First-principles data

| Crystal | Symmetry | Case | Functional | Remark | Result |
|---|---|---|---|---|---|
| isolated Tl⁰–Pb⁰ atom pair | - | lowest electronic state found, the interaction energy over the bare nuclei's repulsion | scalar-relativistic r2SCAN | not checked against measurements; lacks spin-orbit coupling, which matters here | φ(r = 1.2 Å) 0.00225; φ(r = 1.3 Å) 0.00160; φ(r = 1.4 Å) 0.00112; φ(r = 1.5 Å) 0.000780; φ(r = 1.6 Å) 0.000541; φ(r = 1.8 Å) 0.000250 |
| the second intermediate in the aqueous cleavage of the Si-N bond of Si(NHSiH3)3-NH2 (a cluster model of silicon nitride) by HO2⁻ (keeping its O-O bond) | - | 3 further explicit waters, etchant at 1 mol/L, associative path; at this point: adduct | ωB97M-V/SMD//B3LYP-D4 | - | Si-N Wiberg bond order (bond to the leaving group) 0.40; IAO atomic charge at the Si centre 1.71 e; charge of the departing N atom in the intrinsic atomic orbital basis -0.77 e; Wiberg index of the Si–O bond just formed 0.55 |
| ZnO:Zr (P6_3mc, N_Zr = 8.8×10²⁰ cm⁻³, substitutional on 2.08% of the Zn sublattice) | - | periodic array of neutral dopants, at the undoped r2SCAN lattice, no spin-orbit coupling | HSE06 on r2SCAN geometries | not checked against measurements | doped-to-undoped band velocity ratio at the Fermi surface, corrected for supercell band folding 1.02; unfolded spectral weight at the Fermi level 97 %; relative Zr weight in the band's Fermi-surface states 0.9 %; contribution of the replaced host atom to the band at the Fermi surface before doping 0.9 % |
| NH3 adsorbed on the W(110)(2×1)-O surface with O in threefold hollows at 1/2 ML | - | coverage 0.88 per nm², intact | vdW-DF2 | not checked against measurements | binding energy to the surface (negative if bound) -0.87 eV |
| ordered Hf0.5Zr0.5O2 | P-1 | W at an interstitial site, an ordered alloy | r2SCAN meta-GGA | - | closest tungsten–oxygen distance, charge state +6 1.88 angstrom; closest tungsten–oxygen distance, charge state +5 1.91 angstrom; closest tungsten–oxygen distance, charge state +3 2.04 angstrom; closest tungsten–oxygen distance, charge state +2 2.06 angstrom; closest tungsten–oxygen distance, charge state +1 2.10 angstrom; closest tungsten–oxygen distance, charge state 0 2.11 angstrom |
| amorphous InGaZnO4 generated with a cooling rate of 270 K/ps | - | O atom (bonded to 1 In, 1 Ga and 1 Zn; 3.41 Å from the defect) at interstitial H (charge -1; as a hydroxyl; nearest metals Zn at 2.4 Å, Zn at 2.5 Å, Ga at 2.5 Å, Zn at 2.9 Å and Zn at 3.1 Å) | HSE06 on r2SCAN geometries | such values missed their lab check; a learned potential made the glass; metals trap two of the electrons, and in HSE06 such forms are almost never as stable as charge +1 | oxygen-17 quadrupolar coupling C_Q 4.70 MHz |
| SiH2I(ads) on NiSi(111) (Ni/Si-terminated, precovered with Cp at 1.9 × 10¹⁴ cm⁻²) | - | 1.54 nm² cell | rev-vdW-DF2 | this method missed its lab check on clean surfaces; the clean surface's cell may differ in width | coverage-induced change in adsorption energy from the clean surface (positive if weaker) -0.07 eV |
| gas-phase dissociation iBu⁻ → CH3CH(CH)CH3 + H⁻ | - | parent molecule: isobutyl radical | ωB97M-V//ωB97X-D3(BJ) | not checked against measurements | E_diss at 0 K 3.91 eV |
| N-doped 3C-SiC (F-43m) with 6.25% of the C sites substituted (3.0×10²¹ cm⁻³) | - | periodic array of neutral dopants, at the undoped r2SCAN lattice, no spin-orbit coupling | TASK on r2SCAN geometries | the same calculation in HSE06 missed its lab check; the Fermi level is uncertain | Fermi level position above the VBM 3.001 eV |
| single Cu_ad on clean W2N(001) (β-Mo2N type, tetragonal) | - | unreacted with the surface | DFT (PBEsol) | the same calculation in r2SCAN+rVV10 missed its lab check; the surface is metastable, as it has a lower form | adatom binding energy Eb, free-atom reference (positive = bound) 3.91 eV |
| reaction CpH* → (Cp)* + H* on Si-terminated PtSi(011) (axes b < a < c) | - | - | rev-vdW-DF2 | this method missed its lab check; a much lower path may exist | Ea from the adsorbed reactant 1.45 eV; transition-state energy relative to the gas-phase reactant -0.73 eV |
| Sn adatom on a free-standing 1H-WSe2 monolayer with a nearest-neighbour Se divacancy in the top layer | - | - | rev-vdW-DF2 on r2SCAN+rVV10 geometries | the same calculation in r2SCAN+rVV10 missed its lab check | maximum binding energy over all sites, relative to the free atom (positive = bound) 3.23 eV; relative energy of the permeation transition state (reference: isolated atom) 1.77 eV; energy of the lowest-energy site referenced to the adatom on the pristine sheet -2.25 eV; energy relative to an adatom on the pristine sheet at the transition state for passing through 2.75 eV |
| the reaction SiClI2* → SiI2* + Cl* on Ni-terminated δ-Ni2Si(100) (axes b < a < c) | - | - | harmonic transition-state theory on r2SCAN+rVV10//rev-vdW-DF2 | the same calculation in rev-vdW-DF2 missed its lab check on barriers; a bond is so stretched that an adsorbate may be little more than its pieces; the barrier may be far too high, as the path may not begin at the reactant's lowest pose | log10 of the forward rate constant in s⁻¹ at 200 °C 6.0; log10 of the forward rate constant in s⁻¹ at 300 °C 7.2; log10 of the forward rate constant in s⁻¹ at 400 °C 8.0; log10(k_rev/s⁻¹) at 300 °C, per site at unit coverages 5.5 |
| amorphous indium zinc oxide with an atomic In:Zn ratio of 5:1 | - | In atom (neighbours O at 2.04, 2.10, 2.11 and 2.34 Å; H at 1.87 Å; nearest metal In at 3.36 Å; 1.87 Å from the defect) at interstitial H (charge -1; as H on metal; nearest metals In at 1.9 Å, In at 2.0 Å, In at 2.7 Å, In at 2.9 Å and In at 3.4 Å) | r2SCAN ΔSCF | not checked against measurements; a learned potential made the glass; usually not the lowest form at this charge; includes a lasting rearrangement of the glass; without the cell's charged background, about 0.2 eV higher per unit of positive charge | ΔBE(In 3d) relative to the In mean in the defect-free film -0.32 eV |
| H2O bound to hydroxylated monoclinic ZrO2(001), areal density of bridging OH 7.5/nm² | - | coverage 0.93 per nm², intact | rev-vdW-DF2//r2SCAN+rVV10 | not checked against measurements | binding energy to the surface (negative if bound) -0.80 eV |
| antiperovskite Ti3InC | Pm-3m | - | r2SCAN + Boltzmann transport with electron-phonon scattering | this method missed its lab check on Hall coefficients for a constant mean free path | low-field ordinary Hall constant at 295 K (positive if hole-like) 2.10 ×10⁻¹⁰ m³/C; phonon-limited Hall mobility μH at 295 K 4.9 cm2/V·s |
| rutile-phase TiO2 | - | (110) film at +3% biaxial strain, space group Ima2, the ideal rutile cell's axes a ≤ b | DFT-LDA | not checked against measurements; the cell is polar, so this may be a frozen ferroelectric's response; undoped rutile TiO2 comes out much too soft | ionic polarization P_ion (nominal charges) 11.1 μC/cm² |
| reaction SiH(CF3)(g) + e⁻ → SiH⁻(g) + CF3(g) | - | - | ωB97M-V//ωB97X-D3(BJ) | not checked against measurements | reaction threshold energy from thermochemistry at 0 K 2.01 eV |
| perovskite SrTiO3:Sc,F (1 Sc_Ti + 1 F_O per 4 f.u.) | - | lowest arrangement found, stress-free, space group P1, pseudocubic axes a ≤ b ≤ c, single domain at 0 K and fixed strain | DFT (PBEsol) | the same calculation in r2SCAN+rVV10 missed its lab check; functionals disagree on how polar it is; the cell is polar, so this may be a frozen ferroelectric's response; omits the quantum motion that keeps real SrTiO3 non-polar | effective dielectric constant along the a axis over a ±1 MV/cm field range 109; dielectric polarisation induced along a by a 1 MV cm⁻¹ field in the lower-permittivity sense 9.44 μC/cm²; stored energy density at 1 MV/cm along a (stiffer field polarity) 4.08 J/cm³; P(1 MV/cm) − P(0) along a in the softer sense 9.75 μC/cm²; volumetric energy density on charging to 1 MV cm⁻¹ in the dielectrically softer sense along a 4.23 J/cm³ |
| alpha-quartz SiO2 | P3221 | B on Si's site next to interstitial H, net spin 1 μB at charge +1 and 0 μB at charge 0 | HISS | one vibration describes it poorly; from an extrapolated curve; such values missed their lab check | dimensionless Huang–Rhys coupling constant S for the defect relaxing in charge state +1 from its charge 0 geometry 35 |
| the aqueous cleavage of the Ge-O bond of Ge(OH)3-OGeH3 (a cluster model of GeO2) by HF | - | 3 further explicit waters, etchant at 1 mol/L, associative path | ωB97M-V/C-PCM//B3LYP-D4 | this method missed its lab check | free energy of the pre-reaction complex with respect to the isolated reactants at 25 °C 23.9 kJ/mol; relative Gibbs free energy of TS1 (Ge-F bond forming and 2 H transfers, 25 °C, separated reactants set to zero) 49.4 kJ/mol; free energy of intermediate 1 (adduct) at 25 °C with respect to the separated reactants 14.8 kJ/mol; relative free energy at 25 °C of the adduct formed as the second intermediate, with the sum of the isolated reactants set to zero 0.9 kJ/mol; Gibbs free energy of TS3 (Ge-O bond cleavage) relative to the separated reactants at 25 °C 21.9 kJ/mol; free energy of the product complex with respect to the isolated reactants at 25 °C 19.7 kJ/mol |
| zinc-blende BP | F-43m | interstitial Si, with the pure elements as reservoirs | HSE06 hybrid DFT | a lower state may be missing; not checked against measurements | E_form (EF at midgap) 8.51 eV; favoured charge state with the Fermi energy at the middle of the band gap 0.00 e; formation energy at the VBM for charge state +2 6.98 eV; formation energy at the VBM for charge state +1 7.74 eV; formation energy at the VBM for charge state 0 8.51 eV |
| a Ge dangling bond (backed by three Ge) near the interface of GeO2 on Ge(001) | - | 0.9 Å into the Ge from interface 1, total charge +1, reaction: Ge-H + H in a bond of the channel → bare Ge + H2 | HSE06 hybrid DFT | one path at one site in one model; an end point may not be fully relaxed; the path dips below its end; the reactants have a lower arrangement; not checked against measurements | energy of reaction (final minus initial state) 0.17 eV |
| SiI3CH3* dissociation to SiI2CH3* + I* over Si-terminated TiSi(210) (lattice constants b < c < a) | - | - | RPBE//rev-vdW-DF2 | not checked against measurements; an adsorbate has partly split | energy change of the surface reaction, each species adsorbed on its own -0.82 eV |